First-principles data

When CuHgI2 [P2/m] is calculated with r²SCAN+rVV10, the unsigned quadrupole coupling constant (QCC) of Hg is 302 MHz and the highest NQR transition frequency for Hg is 155 MHz.

When HgIn2HfBr6 [P1] is calculated with r²SCAN+rVV10, the unsigned quadrupole coupling constant (QCC) of Hf is 312 MHz and the highest NQR transition frequency for Hf is 64.3 MHz.